{"compound": "monoclinic Pt3S2Se4", "space_group": "C2/m", "system": "neutral S interstitial, 27-atom host supercell, chemical potentials taken from the elemental phases", "method": "PET-OMAD-S (machine-learned potential)", "formation energy [eV]": 2.35}
{"compound": "orthorhombic MoTiSi2", "space_group": "Pmn21", "system": "neutral Si monovacancy (next to 3 Mo, 2 Si and 4 Ti), 32-atom host supercell, chemical potentials taken from the elemental phases", "method": "PBEsol", "remark": "doubtful: it includes the strain energy of another functional's geometry", "formation energy [eV]": 2.61}
{"compound": "monoclinic ordered W0.25Mo0.75SeTe", "space_group": "Pm", "system": "neutral Te monovacancy (site 2 of 4), 24-atom host supercell, chemical potentials taken from the elemental phases", "method": "PET-OMat-S (machine-learned potential)", "remark": "doubtful: it includes the strain energy of another functional's geometry", "formation energy [eV]": 2.50}
{"compound": "hexagonal CuSrSb", "space_group": "P63/mmc", "system": "neutral Cu monovacancy, 24-atom host supercell, chemical potentials taken from the elemental phases", "method": "PET-MAD-S 1.6 (machine-learned potential)", "formation energy [eV]": 0.39}